cyclopentadiene dehydrogenation (CpH* → (Cp)* + H*) on Ru(10-11) / optB88-vdW//rev-vdW-DF2 (remark: not checked against measurements) / reaction energy (each species adsorbed separately) -0.61 eV
CH3C(CH2)(CH3)N* → CH3C(CH3)N* + CH2* on Mo(110) / optB88-vdW//rev-vdW-DF2 (remark: not checked against measurements) / reaction energy (each species adsorbed separately) -0.18 eV